We ran PBEsol on r2SCAN geometries on substitutional magnesium on an tungsten site in a-WSi<sub>2</sub> (mean of the per-site values) (remark: not checked against measurements; a learned potential made the glass; sites were chosen for an easy hop of the host's atom) and found that its binding energy to a neighbouring W vacancy (positive if they attract) is 0.28 eV.
When substitutional silicon on an tungsten site in a-W<sub>39</sub>Si<sub>23</sub>N<sub>38</sub> (mean of the per-site values) is calculated with RPBE on r2SCAN geometries (remark: not checked against measurements; a learned potential made the glass; only 2 sites gave a value; sites were chosen for an easy hop of the host's atom), the binding energy to a neighbouring W vacancy (positive if they attract) is 0.13 eV and the activation energy of the vacancy hop relative to W's own (barrier difference less binding) is -0.55 eV.